Simulation summary

double perovskite strontium aluminum niobate, +3% (001) biaxial strain, out-of-plane dimension fixed by DFT-HSE06 => calculated Eg^dir 4.434 eV, E_strained − E_unstrained 25.84 meV per atom, mean in-plane normal stress in the tension-positive convention 10.83 GPa
Cl1 Mn1 O3 (space group Cmc21, orthorhombic), P = 2 GPa by HISS => calculated Eg^dir 3.491 eV